We ran r2SCAN meta-GGA on Ga2CaP2 (P6_3/mmc, #194) (at 600 kelvin) and found that its lattice thermal conductivity κL is 4.6 W/(m K), its phonon thermal conductivity of the isotopically pure crystal is 4.7 W/(m K), its lattice thermal conductivity including grain-boundary scattering (100 nm grains) is 3.4 W/(m K), its lattice component of thermal diffusivity is 2.4 mm²/s, its isochoric volumetric heat capacity is 1.93 MJ/(m³ K) and its heat-capacity-weighted anharmonic linewidth-to-frequency ratio in percent is 2.0.

When GaSiAsS (P3m1, #156) (at 300 kelvin) is calculated with r²SCAN+rVV10, the lattice thermal conductivity κL is 31 W/(m K), the phonon thermal conductivity of the isotopically pure crystal is 33 W/(m K), the lattice thermal conductivity including grain-boundary scattering (100 nm grains) is 13 W/(m K), the lattice component of thermal diffusivity is 19 mm²/s, the isochoric volumetric heat capacity is 1.63 MJ/(m³ K) and the heat-capacity-weighted anharmonic linewidth-to-frequency ratio in percent is 0.51.

When ordered Hg0.5Cd0.5Te (Cm, #8) (at 300 kelvin) is calculated with r²SCAN+rVV10, the lattice thermal conductivity κL is 0.61 W/(m K), the phonon thermal conductivity of the isotopically pure crystal is 0.61 W/(m K), the lattice thermal conductivity including grain-boundary scattering (100 nm grains) is 0.50 W/(m K), the lattice component of thermal diffusivity is 0.52 mm²/s, the isochoric volumetric heat capacity is 1.17 MJ/(m³ K) and the heat-capacity-weighted anharmonic linewidth-to-frequency ratio in percent is 6.0.

When Ba3Si4P6 (P2_1/m, #11) (at 600 kelvin) is calculated with r2SCAN meta-GGA, the lattice thermal conductivity κL is 0.68 W/(m K), the phonon thermal conductivity of the isotopically pure crystal is 0.68 W/(m K), the lattice thermal conductivity including grain-boundary scattering (100 nm grains) is 0.59 W/(m K), the lattice component of thermal diffusivity is 0.41 mm²/s, the isochoric volumetric heat capacity is 1.64 MJ/(m³ K) and the heat-capacity-weighted anharmonic linewidth-to-frequency ratio in percent is 7.9.

When Al3Mn2 (P4_132, #213) (at 600 kelvin) is calculated with r2SCAN meta-GGA (remark: metallic, and in good metals electrons carry most of the heat; the lattice part leaves out scattering by electrons, so may be too high), the lattice thermal conductivity κL is 2.7 W/(m K), the phonon thermal conductivity of the isotopically pure crystal is 2.7 W/(m K), the lattice thermal conductivity including grain-boundary scattering (100 nm grains) is 2.4 W/(m K), the lattice component of thermal diffusivity is 0.95 mm²/s, the isochoric volumetric heat capacity is 2.88 MJ/(m³ K) and the heat-capacity-weighted anharmonic linewidth-to-frequency ratio in percent is 2.4.

We ran r2SCAN meta-GGA on Al2CO (P-4m2, #115) (at 300 kelvin) and found that its lattice thermal conductivity κL is 51 W/(m K), its phonon thermal conductivity of the isotopically pure crystal is 51 W/(m K), its lattice thermal conductivity including grain-boundary scattering (100 nm grains) is 32 W/(m K), its lattice component of thermal diffusivity is 20 mm²/s, its isochoric volumetric heat capacity is 2.47 MJ/(m³ K) and its heat-capacity-weighted anharmonic linewidth-to-frequency ratio in percent is 0.68.

We ran r2SCAN meta-GGA on Ba2Sb2O7 (Imma) (at 600 K) and found that its lattice thermal conductivity κL is 1.7 W/(m K), its phonon thermal conductivity of the isotopically pure crystal is 1.7 W/(m K), its lattice thermal conductivity including grain-boundary scattering (100 nm grains) is 1.5 W/(m K), its lattice component of thermal diffusivity is 0.65 mm²/s, its isochoric volumetric heat capacity is 2.62 MJ/(m³ K) and its heat-capacity-weighted anharmonic linewidth-to-frequency ratio in percent is 5.7.

We ran r2SCAN meta-GGA on TiCr5Ga2 (P-4m2) (at 300 K) (remark: metallic, and in good metals electrons carry most of the heat; the lattice part leaves out scattering by electrons, so may be too high) and found that its lattice thermal conductivity κL is 13 W/(m K), its phonon thermal conductivity of the isotopically pure crystal is 13 W/(m K), its lattice thermal conductivity including grain-boundary scattering (100 nm grains) is 9.6 W/(m K), its lattice component of thermal diffusivity is 4.7 mm²/s, its isochoric volumetric heat capacity is 2.68 MJ/(m³ K) and its heat-capacity-weighted anharmonic linewidth-to-frequency ratio in percent is 0.37.